{"formula": "InGaO3", "sg": "Cmc21, orthorhombic", "case": "+1.5% uniaxial strain along [100], other dimensions held", "xc": "r2SCAN+D3(BJ)", "E(ε) − E(0) [meV atom⁻¹]": 2.250, "uniaxial stress σ (positive in tension) [GPa]": 3.864}
{"formula": "PH4Br", "sg": "P4/nmm", "case": "+3% shear strain between [100] and [001]", "xc": "r2SCAN+D3(BJ)", "E(ε) − E(0) [meV atom⁻¹]": 0.540, "shearing stress [GPa]": 0.454}
{"formula": "Ag2ZnSiSSe3", "sg": "Cm, monoclinic", "case": "-2.4% biaxial strain in the (100) plane", "xc": "r2SCAN+D3(BJ)", "E(ε) − E(0) [meV atom⁻¹]": 7.188, "average in-plane stress (σxx + σyy)/2 (tensile > 0) [GPa]": -2.017}
{"formula": "TaVIr2O8", "sg": "Immm", "case": "+1% biaxial strain in the (001) plane, other dimensions held", "xc": "PET-OMat-S (machine-learned potential)", "E(ε) − E(0) [meV atom⁻¹]": 4.021, "average in-plane stress (σxx + σyy)/2 (tensile > 0) [GPa]": 5.573}
{"formula": "rock-salt CdS", "sg": "Fm-3m", "case": "+0.5% uniaxial strain along [110]", "xc": "r²SCAN", "E(ε) − E(0) [meV atom⁻¹]": 0.094, "uniaxial stress σ (positive in tension) [GPa]": 0.488}
{"formula": "Zn5S3Te2", "sg": "C2, monoclinic", "case": "-3% uniaxial strain along [010]", "xc": "PET-OMat-S (machine-learned potential)", "E(ε) − E(0) [meV atom⁻¹]": 3.070, "uniaxial stress σ (positive in tension) [GPa]": -1.360}
{"formula": "3R-MoSe2", "sg": "R3m", "case": "+1.5% uniaxial strain along [11-20], other dimensions held", "xc": "rev-vdW-DF2", "E(ε) − E(0) [meV atom⁻¹]": 2.253, "uniaxial stress σ (positive in tension) [GPa]": 2.488}
{"formula": "Cs2YbCl4", "sg": "I4/mmm, tetragonal", "case": "-0.75% biaxial strain in the (001) plane", "xc": "LDA", "E(ε) − E(0) [meV atom⁻¹]": 0.755, "average in-plane stress (σxx + σyy)/2 (tensile > 0) [GPa]": -0.503}
{"formula": "Ga3Al2PAs4", "sg": "R3m, rhombohedral", "case": "-2.4% uniaxial strain along [11-20]", "xc": "PET-OMat-S+D3(BJ) (machine-learned potential)", "E(ε) − E(0) [meV atom⁻¹]": 4.617, "uniaxial stress σ (positive in tension) [GPa]": -2.784}
{"formula": "LuCuSi", "sg": "P63mc, hexagonal", "case": "+1% biaxial strain in the (0001) plane", "xc": "PET-OMat-S (machine-learned potential)", "E(ε) − E(0) [meV atom⁻¹]": 1.318, "average in-plane stress (σxx + σyy)/2 (tensile > 0) [GPa]": 1.334}
{"formula": "RbMgBi", "sg": "P4/nmm", "case": "-0.75% biaxial strain in the (110) plane", "xc": "LDA", "E(ε) − E(0) [meV atom⁻¹]": 0.613, "average in-plane stress (σxx + σyy)/2 (tensile > 0) [GPa]": -0.400}
{"formula": "10H-SiC", "sg": "P3m1, trigonal", "case": "-0.5% biaxial strain in the (10-10) plane", "xc": "MEAM (force field)", "E(ε) − E(0) [meV atom⁻¹]": 0.791, "average in-plane stress (σxx + σyy)/2 (tensile > 0) [GPa]": -2.460}
{"formula": "RbLiWO4", "sg": "I-4, tetragonal", "case": "-1.2% uniaxial strain along [001]", "xc": "r²SCAN", "E(ε) − E(0) [meV atom⁻¹]": 0.196, "uniaxial stress σ (positive in tension) [GPa]": -0.297}
{"formula": "K4ZnSb2", "sg": "R-3m, rhombohedral", "case": "-1% biaxial strain in the (10-10) plane", "xc": "r²SCAN", "E(ε) − E(0) [meV atom⁻¹]": 0.874, "average in-plane stress (σxx + σyy)/2 (tensile > 0) [GPa]": -0.333}
{"formula": "α-SnSe", "sg": "Pnma", "case": "+6.75% shear strain between [010] and [100]", "xc": "rVV10", "E(ε) − E(0) [meV atom⁻¹]": 3.330, "shearing stress [GPa]": 0.558}
{"formula": "ScInAl2N4", "sg": "P-4m2, tetragonal", "case": "-1.2% biaxial strain in the (100) plane", "xc": "PET-MAD-S 1.6 (machine-learned potential)", "E(ε) − E(0) [meV atom⁻¹]": 4.023, "average in-plane stress (σxx + σyy)/2 (tensile > 0) [GPa]": -4.309}
{"formula": "InGaZnO4", "sg": "R3m", "case": "+1.5% uniaxial strain along [1-100]", "xc": "r²SCAN", "E(ε) − E(0) [meV atom⁻¹]": 1.355, "uniaxial stress σ (positive in tension) [GPa]": 2.494}
{"formula": "rock salt TiC", "case": "+0.5% uniaxial strain along [110]", "xc": "GFN1-xTB (tight binding)", "E(ε) − E(0) [meV atom⁻¹]": 0.278, "uniaxial stress σ (positive in tension) [GPa]": 1.783}
{"formula": "PbSn2ZnS4", "sg": "Cm, monoclinic", "case": "+3% biaxial strain in the (100) plane", "xc": "GGA-PBEsol", "E(ε) − E(0) [meV atom⁻¹]": 6.799, "average in-plane stress (σxx + σyy)/2 (tensile > 0) [GPa]": 1.456}
{"formula": "LiLuNiSn", "sg": "F-43m", "case": "+2% biaxial strain in the (001) plane", "xc": "SevenNet-l3i5 (machine-learned potential)", "E(ε) − E(0) [meV atom⁻¹]": 4.884, "average in-plane stress (σxx + σyy)/2 (tensile > 0) [GPa]": 2.327}
{"formula": "ZnTeO4", "sg": "P2/c, monoclinic", "case": "+2.4% biaxial strain in the (010) plane", "xc": "r²SCAN", "E(ε) − E(0) [meV atom⁻¹]": 10.72, "average in-plane stress (σxx + σyy)/2 (tensile > 0) [GPa]": 6.283}
{"formula": "As2SSe2", "sg": "R-3m, rhombohedral", "case": "-2.25% biaxial strain in the (0001) plane, other dimensions held", "xc": "r2SCAN+D3(BJ)", "E(ε) − E(0) [meV atom⁻¹]": 11.95, "average in-plane stress (σxx + σyy)/2 (tensile > 0) [GPa]": -3.984}
{"formula": "cinnabar-type HgSe", "case": "+1.5% biaxial strain in the (11-20) plane", "xc": "r2SCAN+D3(BJ)-ATM", "E(ε) − E(0) [meV atom⁻¹]": 1.680, "average in-plane stress (σxx + σyy)/2 (tensile > 0) [GPa]": 0.645}
{"formula": "InGaAl4N3P3", "sg": "Cm, monoclinic", "case": "+1.5% uniaxial strain along [100]", "xc": "r²SCAN", "E(ε) − E(0) [meV atom⁻¹]": 1.898, "uniaxial stress σ (positive in tension) [GPa]": 2.570}